Q: What does r2SCAN+D3(BJ) give for a gallium-on-germanium substitution (GaGe) in pyroxene CaZnGe2O6 (sublattice concentration 1/8)?
A: The net spin moment of the cell is 1 μB and the largest spin moment on one atom is 0.322 μB.

Q: What does GGA-PBEsol give for Al substituting for Co in Li2CoGeS4 [Pc] (1 in 4)?
A: The net spin moment of the cell is 8 μB and the largest spin moment on one atom is 2.011 μB.

Q: What does TASK give for Zr substituting for W (site 2 of 2) in monoclinic WO3 [P21/c] (1 in 8)?
A: The net spin moment of the cell is 2 μB and the largest spin moment on one atom is 0.266 μB.

Q: What does r2SCAN+D3(BJ) give for a carbon-on-selenium substitution (CSe) in B1 magnesium selenide (sublattice concentration 1/27)?
A: The net spin moment of the cell is 2 μB and the largest spin moment on one atom is 1.220 μB.

Q: What does HSE give for Y substituting for Pd in VPd3 [Pm-3m] (1 in 24) (remark: doubtful)?
A: The net spin moment of the cell is 16.03 μB.

Q: What does DFT-LDA give for a titanium-on-magnesium substitution (TiMg) in chalcopyrite magnesium silicon diphosphide (sublattice concentration 1/8)?
A: The net spin moment of the cell is 1.975 μB and the largest spin moment on one atom is 1.694 μB.

Q: What does GGA-PBEsol give for a neutral Hg-on-S antisite (site 1 of 5) in CdHg3ZnS5 [Cm] (30-atom cell) (remark: doubtful)?
A: The net spin moment of the cell is 0.094 μB.

Task: estimate the GGA-PBEsol result for Ni substituting for Al in wurtzite AlN [P63mc] (1 in 36).
Answer: net spin moment of the cell 3 μB and largest spin moment on one atom 1.610 μB

Q: What does PBEsol+D3(BJ) give for a neutral missing phosphorus atom (VP) (site 2 of 5) in ordered Ga0.625Al0.375P [Pmm2, No. 25] (supercell size: 32 atoms) (remark: doubtful: the moment doesn't fit the electron count, so bands are partly filled on this k-mesh)?
A: The net spin moment of the cell is 0.888 μB and the largest spin moment on one atom is 0.087 μB.

Q: What does GGA-PBEsol give for In substituting for Si (site 3 of 4) in 8H-SiC [P63mc] (12.5% In) (remark: doubtful)?
A: The net spin moment of the cell is 0.210 μB and the largest spin moment on one atom is 0.126 μB.

Q: What does r²SCAN give for a silver-on-nickel substitution (AgNi) (next to 8 Au and 4 Ni) in Ni3Au5 [Cmmm, No. 65] (sublattice concentration 1/12) (remark: doubtful)?
A: The net spin moment of the cell is 6.129 μB.

Q: What does AM05 give for a rhenium-on-cobalt substitution (ReCo) in Mn2CoAl [F-43m, No. 216] (sublattice concentration 1/8) (remark: doubtful: the moment doesn't fit the electron count, so bands are partly filled on this k-mesh)?
A: The net spin moment of the cell is 54.42 μB and the largest spin moment on one atom is 3.075 μB.

Q: What does MS0 give for F substituting for O (4-fold site) in Ba2Sc2O5 [Cm] (1 in 20)?
A: The net spin moment of the cell is 1 μB and the largest spin moment on one atom is 0.122 μB.

Q: What does r²SCAN give for a neutral missing arsenic atom (VAs) (site 5 of 6) in Al7As6Sb [R3m, No. 160] (supercell size: 42 atoms) (remark: doubtful: the moment doesn't fit the electron count, so bands are partly filled on this k-mesh)?
A: The net spin moment of the cell is 1.227 μB and the largest spin moment on one atom is 0.085 μB.

Task: estimate the HSE result for Au substituting for Mg in MgZnS2 [P3m1] (1 in 9).
Answer: net spin moment of the cell 1 μB

Task: estimate the HSE result for a zirconium-on-barium substitution (ZrBa) in SrSi2-type barium silicide (sublattice concentration 1/8).
Answer: net spin moment of the cell 2 μB and largest spin moment on one atom 0.839 μB

Q: What does r²SCAN give for a neutral magnesium-on-cobalt antisite (MgCo) in dimagnesium cobalt pentahydride [P4/nmm, No. 129] (supercell size: 32 atoms) (remark: doubtful: the moment doesn't fit the electron count, so bands are partly filled on this k-mesh)?
A: The net spin moment of the cell is 0.853 μB and the largest spin moment on one atom is 0.311 μB.

Task: estimate the GGA-PBEsol result for a magnesium-on-sodium substitution (MgNa) in Rb2NaAsF6 [Fm-3m, No. 225] (sublattice concentration 1/4) (remark: doubtful).
Answer: net spin moment of the cell 0.412 μB and largest spin moment on one atom 0.047 μB

Q: What does r2SCAN+rVV10 give for Si substituting for P in H3Sn2PCO3Cl2 [P-1] (1 in 4)?
A: The net spin moment of the cell is 1.002 μB and the largest spin moment on one atom is 0.346 μB.

Q: What does r2SCAN-L give for a tin-on-gallium substitution (Sn_Ga) (4-fold site) in Ga4VO8 [C2/m, No. 12] (sublattice concentration 1/8)?
A: The net spin moment of the cell is 3 μB and the largest spin moment on one atom is 1.434 μB.

Task: estimate the BLYP+D3(BJ) result for a neutral missing gallium atom (VGa) (site 6 of 6) in InGa6P7 [R3m, No. 160] (supercell size: 42 atoms) (remark: doubtful: the moment doesn't fit the electron count, so bands are partly filled on this k-mesh).
Answer: net spin moment of the cell 1.665 μB and largest spin moment on one atom 0.350 μB

Q: What does r2SCAN+D3(BJ)-ATM give for N substituting for O (site 3 of 4) in CuInW2O8 [P2] (1 in 16)?
A: The net spin moment of the cell is 1 μB and the largest spin moment on one atom is 0.475 μB.

Q: What does SOGGA11 give for a phosphorus-on-oxygen substitution (PO) (2-fold site) in rubidium iodate [Pmn2_1, No. 31] (sublattice concentration 1/24)?
A: The net spin moment of the cell is 1 μB and the largest spin moment on one atom is 0.362 μB.

Task: estimate the r2SCAN+rVV10 result for Al substituting for Sn in a sheet of SnAt2 (1 in 12).
Answer: net spin moment of the cell 1 μB and largest spin moment on one atom 0.434 μB

Q: What does DFT-LDA give for a neutral missing indium atom (VIn) in β-indium(II) selenide (supercell size: 32 atoms) (remark: doubtful)?
A: The net spin moment of the cell is 0.469 μB and the largest spin moment on one atom is 0.048 μB.

Task: estimate the PBEsol+SOC result for Cu substituting for Ca in Ca2SnO4 [Pbam] (1 in 8).
Answer: net spin moment of the cell 0.997 μB, largest spin moment on one atom 0.566 μB and largest orbital moment on one atom, in size 0.035 μB

Task: estimate the GGA-PBEsol result for a manganese-on-zinc substitution (MnZn) (4-fold site) in ordered inverse spinel dizinc titanate (sublattice concentration 1/8).
Answer: net spin moment of the cell 5 μB and largest spin moment on one atom 3.938 μB

Task: estimate the r²SCAN result for a neutral Pt-on-Ni antisite (site 1 of 3) in PtNi3O6 [R3] (40-atom cell).
Answer: net spin moment of the cell 0.000 μB and largest spin moment on one atom 1.605 μB

Q: What does v2-sregTM give for a neutral missing chromium atom (VCr) in manganese thiochromite [P-1, No. 2] (supercell size: 28 atoms) (remark: doubtful: the moment doesn't fit the electron count, so bands are partly filled on this k-mesh)?
A: The net spin moment of the cell is 2.371 μB and the largest spin moment on one atom is 3.684 μB.

Q: What does r²SCAN give for a gold-on-chromium substitution (AuCr) in hexagonal chromium disilicide (sublattice concentration 1/9)?
A: The net spin moment of the cell is 1 μB and the largest spin moment on one atom is 0.664 μB.

Task: estimate the AM05 result for a tin-on-antimony substitution (SnSb) in K2CaCdSb2 [P-4m2, No. 115] (sublattice concentration 1/8).
Answer: net spin moment of the cell 1 μB and largest spin moment on one atom 0.360 μB

Q: What does DFT-LDA give for a cadmium-on-phosphorus substitution (CdP) in Mg2PN3 [Cmc2_1, No. 36] (12.5% Cd-doped)?
A: The net spin moment of the cell is 3 μB and the largest spin moment on one atom is 0.501 μB.